gas-phase reaction Ru(acac)3 + H2 → RuH(acac)2 + Hacac, acac: acetylacetonato by ωB97M-V//PBE0-D3(BJ) (remark: not checked against measurements; oxidative addition wasn't searched) => single-step enthalpy of the transition state relative to separated reactants at 298 K 110.5 kJ/mol, single-step activation free energy from separated reactants at 298 K and 1 bar 142 kJ/mol, single-step activation free energy from separated reactants at 500 K and 1 bar 165 kJ/mol, single-step activation free energy from separated reactants at 700 K and 1 bar 190 kJ/mol
melt-quenched amorphous InGaZnO₄ (quench rate 270 K/ps), Zn atom (bonded to 4 O; 3.35 Å from the defect) at interstitial H (charge -1; as H on metal; nearest metals Zn at 1.6 Å, Ga at 2.4 Å, Ga at 2.6 Å, Zn at 3.3 Å and Zn at 3.4 Å) by r²SCAN (remark: such values missed their lab check; a learned potential made the glass; usually not the lowest form at this charge; includes a lasting rearrangement of the glass) => electric quadrupole interaction constant C_Q(⁶⁷Zn) 21.6 MHz, quadrupolar asymmetry 0.34
In(CH₃)₃ + SiH₂Cl₂ → In(SiHCl₂)(CH₃)₂ + CH₄ (silylation, gas phase) by r²SCAN-D4//ωB97X-D3(BJ) (remark: not checked against measurements) => heat of reaction ΔH at 298 K -56.0 kJ/mol
α-cristobalite SiO₂(101) surface with 4.9 Si-CH₃ groups per nm², surface C atom (bonded to 3 H, and to F of the adsorbate; 1.1 Å above the adsorbate-free surface's top heavy atom) beside reacted ClF3 (split into ClF (with no bond to the surface), CH3F (with CH3 from the slab, with no bond to the surface) and F (on Si)), adsorbed at a surface density of 0.61 × 10¹⁴ per cm² by r²SCAN ΔSCF on r²SCAN+rVV10 geometries (remark: its lab check passed, but had no case like this; other products may be lower) => C 1s XPS peak position on a binding-energy scale zeroed at the adsorbate-free surface's vacuum level and calibrated with one measured line 292.05 eV
MoO(EtCp) adsorbed on Mo(110) by rev-vdW-DF2 (remark: this method missed its lab check) => formation energy relative to Mo(s), CH₄(g), H₂O(g) and H₂(g) 3.84 eV
bare Ru(0001), reaction PhSH → SPh* + H* (by S-H scission; PhSH = benzenethiol), 1.01 nm² cell, gas at 10 Pa by transition-state theory on rev-vdW-DF2//r²SCAN+rVV10 (remark: this method missed its lab check on sticking probabilities; the saddle may be that of another motion) => base-10 logarithm of the per-site net rate in s⁻¹ at 150 °C, assuming no competing reactions 4.4, base-10 logarithm of the per-site net rate in s⁻¹ at 250 °C, assuming no competing reactions 4.3, base-10 logarithm of the per-site net rate in s⁻¹ at 350 °C, assuming no competing reactions 4.3, base-10 logarithm of the per-site net rate in s⁻¹ at 450 °C, assuming no competing reactions 4.3
amorphous Al₂O₃ with 7.2 OH/nm², reaction SiMe3Cl → SiMe3* + Cl* (SiMe3Cl = chlorotrimethylsilane), A = 1.11 nm² per cell by r²SCAN+rVV10 (remark: one patch of a glass that a learned potential made; the slab has a lower form) => d_TS(Si–O) of the bond formed in the reaction 2.13 Å, d_TS(Cl–Al) of the bond formed in the reaction 2.72 Å, d_TS(Si–Cl) of the bond cleaved in the reaction 2.33 Å, lower bound on the saddle-point imaginary frequency 108 1/cm
monoclinic HfO₂ (P21/c) alloyed with Si at 18.8% of the metal sites, no applied stress, one SQS realization with cell contents Hf₂₆Si₆O₆₄ by r²SCAN+rVV10 (remark: the monoclinic phase is strongly distorted) => effective coordination number of Si 4.9, mean bond distance of Si to its bonded neighbours 1.758 Å, effective coordination number of Hf 6.2, mean bond distance of Hf to its bonded neighbours 2.100 Å, effective coordination number of O 2.6, mean bond distance of O to its bonded neighbours 1.982 Å
rutile SnO₂(110) pre-fluorinated to 4.7 terminal and 4.7 bridging F per nm², with 6.2 HF per nm² subsequently adsorbed, surface area of 1.29 nm² per cell by HSE06//r²SCAN+rVV10 (remark: a rebuilt layer, which a real surface needn't reach; sensitive to the slab's thickness) => highest occupied state of the slab's upper half relative to the vacuum level -9.40 eV, vacuum-referenced CBM projected on the upper half of the slab -6.33 eV
bare Ir(111), C atom (in C9H15Pt; bonded to 2 H and C, and to Ir of the surface) of the adsorbed product of the step Pt(MeCp)Me3 → C9H15Pt* + H* (Pt(MeCp)Me3 dissociates at a C-H bond of the ring's methyl), coverage 0.98 per nm² by r²SCAN ΔSCF on r²SCAN+rVV10 geometries (remark: not checked against measurements; the product may have lower forms) => core-level C 1s binding-energy shift (relative to C bonded to 3 H and C in gaseous Pt(MeCp)Me3, after adding the adsorbate-free surface's work function) -1.47 eV, initial-state part of the C 1s shift (relative to C bonded to 3 H and C in gaseous Pt(MeCp)Me3, after adding the adsorbate-free surface's work function) 1.64 eV, final-state (screening) part of the C 1s shift (relative to C bonded to 3 H and C in gaseous Pt(MeCp)Me3, after adding the adsorbate-free surface's work function) -3.11 eV
carbon (C) (Fd3̄m), (111)[112̄] shear with a fixed superimposed hydrostatic pressure of 4 GPa, other stresses relaxed to their hydrostatic values, stress and strain in excess of the hydrostatic preload by r²SCAN => ε_⊥ (normal to the slip plane) at shear strain γ = 1.4% 0.0 %, ε_⊥ (normal to the slip plane) at shear strain γ = 3.5% 0.1 %, ε_⊥ (normal to the slip plane) at shear strain γ = 7% 0.2 %, ε_⊥ (normal to the slip plane) at shear strain γ = 10.5% 0.4 %, ε_⊥ (normal to the slip plane) at shear strain γ = 14% 0.7 %, ε_⊥ (normal to the slip plane) at shear strain γ = 17.5% 1.1 %
reaction 16/3 RuAl(s) + Ru(Me-amd)2(CO)2(g) → 2/3 Al2O3(s) + 4 AlN(s) + 19/3 Ru(s) + 11/2 C(s) + 9/2 CH4(g), Me-amd: N,N'-dimethylacetamidinate by RPBE//rev-vdW-DF2 (remark: this method missed its lab check, putting depositions too far uphill) => electronic energy of reaction -12.39 eV, reaction free energy at 200 °C with each gas at 1 bar -13.64 eV, reaction free energy at 300 °C with each gas at 1 bar -13.82 eV, reaction free energy at 400 °C with each gas at 1 bar -13.97 eV